Calculated properties

crystal  symmetry  system  method  remark  surface formation energy [J/m2]
Ag2CdGeSeTe3  Cm  (010) surface, 8.8 Å film  DFT (r2SCAN)  -  0.35
Ru3CuAl8  Immm  (010) facet, film thickness 4.2 Å  HISS  doubtful: it includes the strain energy of another functional's geometry  1.79
ThFe2Si2  I4/mmm  (100) facet, film thickness 8.0 Å  DFT (PBEsol)  -  2.39
Hf3Zr2CN4  I4/mmm  (110) facet, film thickness 6.8 Å  PET-OMAD-S (machine-learned potential)  -  1.53
La3Zn2Sn2  Immm  (100) surface, 8.9 Å film  DFT (PBEsol)  -  1.14
CaPd2Zn2  I4/mmm  (100) facet, film thickness 6.1 Å  hybrid DFT (HSE06)  doubtful: it includes the strain energy of another functional's geometry  1.00
Cs4BeP2  R-3m  (11-20) facet, film thickness 9.0 Å  PET-MAD-S 1.6 (machine-learned potential)  -  0.30
MnFe2CoPt2  P4mm  (110) facet, film thickness 5.6 Å  rMS-RPBEl  doubtful: it includes the strain energy of another functional's geometry  1.99
thallium hexafluorogermanate  Fm-3m  (110) facet, film thickness 12.0 Å  r2SCAN-L  doubtful: it includes the strain energy of another functional's geometry  0.14
LaCo4B4  P42/n  (001) surface, 7.5 Å film  hybrid DFT (HSE06)  doubtful: it includes the strain energy of another functional's geometry  2.50
AuAg4In  C2/m  (100) facet, film thickness 17.3 Å  PET-OMat-S (machine-learned potential)  -  0.81
Cd2ZnS2Te  Imm2  (100) facet, film thickness 4.1 Å  hybrid DFT (HSE06)  -  0.23
FeIrPt6  I4/mmm  (100) facet, film thickness 5.8 Å  PET-OMat-S (machine-learned potential)  -  2.14
SrRh2SiAs  I4mm  (100) facet, film thickness 6.2 Å  hybrid DFT (HSE06)  doubtful: it includes the strain energy of another functional's geometry  1.20
RhZn8  I4/mmm  (100) facet, film thickness 8.2 Å  PET-MAD-S 1.6 (machine-learned potential)  -  1.08
Hf3PTe3  P21/m  (010) facet, film thickness 5.7 Å  DFT (r2SCAN)  -  1.00
Fr2PdH6  Fm-3m  (110) surface, 9.6 Å film  DFT (r2SCAN)  -  0.17
NiFe  P4/nmm  (100) facet, film thickness 4.9 Å  EAM (force field)  -  1.98
Mg2ZnS2Se  Cmc21  (100) facet, film thickness 17.9 Å  HISS  doubtful: it includes the strain energy of another functional's geometry  0.61
Pt3Cu2  P-3m1  (10-10) facet, film thickness 4.7 Å  hybrid DFT (HSE06)  doubtful: it includes the strain energy of another functional's geometry  2.10
Pb6S2SeTe3  C2/m  (010) facet, film thickness 19.7 Å  DFT-LDA  doubtful: it includes the strain energy of another functional's geometry  0.51
Co3Zn  P4/mmm  (110) facet, film thickness 8.9 Å  DFT-LDA  doubtful: it includes the strain energy of another functional's geometry  2.63
PbSnPo2  R-3m  (11-20) facet, film thickness 9.2 Å  DFT (r2SCAN)  -  0.21
IrSn2  Fm-3m  (311) facet, film thickness 3.8 Å  DFT (r2SCAN)  -  1.10
ScPdGa  P-6m2  (11-20) facet, film thickness 8.7 Å  hybrid DFT (HSE06)  doubtful: it includes the strain energy of another functional's geometry  1.60
Mo2RuNi  I4/mmm  (100) surface, 5.7 Å film  PET-OMat-S (machine-learned potential)  -  2.85
Pt7Ag4  C2/m  (001) facet, film thickness 20.1 Å  DFT (PBEsol)  -  1.83
RhPt2Ni2Al5  P4/mmm  (110) surface, 6.2 Å film  hybrid DFT (HSE06)  doubtful: it includes the strain energy of another functional's geometry  1.54
Mo4C3  R3m  (11-20) facet, film thickness 4.5 Å  DFT-LDA  doubtful: it includes the strain energy of another functional's geometry  3.15
ScTiCo2  Fm-3m  (110) facet, film thickness 8.5 Å  MACE-MPA-0 (machine-learned potential)  -  1.67
CrRu3  Imm2  (100) facet, film thickness 4.0 Å  r2SCAN+rVV10  doubtful: it includes the strain energy of another functional's geometry  3.55
Ga3Al2P4Sb  R3m  (11-20) facet, film thickness 7.9 Å  hybrid DFT (HSE06)  -  0.70